Calculated properties

Calculations on Ga38Co39Zr3 (P4/m, tetragonal) with r2SCAN meta-GGA yield a ΔH_f of -0.2 eV/atom.
With r2SCAN meta-GGA, we obtain for the (151) surface plane of Al3AgSc (Cmmm, orthorhombic) a work function of 4.1 eV.
With r2SCAN meta-GGA, we obtain for the (111) surface of Ru2ZrAl (Fm-3m) a surface formation energy of 2.6 J/m^2.
Calculations on Mg3SiTe (P63mc, hexagonal) with r2SCAN+rVV10 yield a magnetic moment per atom of 0.0 μ_B/atom.
With r2SCAN meta-GGA, we obtain for the (010) surface plane of PbGaTlHf4N2 (Pmn21, orthorhombic) (remark: on (010), next to Pb and Tl) a dissociative adsorption barrier of gas-phase H2 (r2SCAN) of 1.35 eV, a TS energy for H2 bond scission calculated with the r2SCAN meta-GGA of 1.35 eV and an E_ads(dissociated H2, adjacent fragments, r2SCAN) of 1.02 eV.
With r2SCAN+U, we obtain for Ba2MoO5 (Pna21) a ΔH_f of -2.8 eV/atom.
With r2SCAN meta-GGA, we obtain for CaZr2ON2 (I4/mmm) a K_0 of 195 GPa.
With HSE06 hybrid DFT, we obtain for GaCa2PN4 (I-4, tetragonal) a theoretical min. direct gap of 5.31 eV and a theoretical E_gap with SO coupling of 5.03 eV.
Calculations on the (010) surface of Ba2Ca3C3P2 (Pnma) with r2SCAN meta-GGA yield an adsorption energy of intact NH3 (r²SCAN) of -1.04 eV.
Calculations on the (107) surface of Ta3Re2 (I4/mmm) with r2SCAN meta-GGA yield a surface formation energy of 3.4 J/m^2.
Calculations on Ge2Si5H2 (Cm) (scheme: MBD-FI, parts: layers) with HSE06+TS (on r2SCAN+D4's structures) yield an exfoliation energy from HSE06 with the Tkatchenko–Scheffler correction of 7.7 meV/Å^2.
With r2SCAN+D4, we obtain for Cr2RbTe4 (R-3m, rhombohedral) a ΔH_f of -0.6 eV/atom.
Calculations on ZnF2 (I-42d, tetragonal) with HSE06 hybrid DFT yield a theoretical bandgap of 6.7 eV. In the lab, ZnF2 (P42/mnm) shows a band gap of 7.0 eV.
With HSE06 hybrid DFT, we obtain for Sn2TeSe (P21/c, monoclinic) a theoretical min. direct gap of 1.07 eV.
Calculations on Fe2HgO4 (Fd-3m, cubic) with r2SCAN+rVV10 yield a magnetic moment per atom of 0.0 μ_B/atom.
With HSE06 hybrid DFT, we obtain for MgCaS2 (R-3m, rhombohedral) a ΔH_f of -1.9 eV/atom.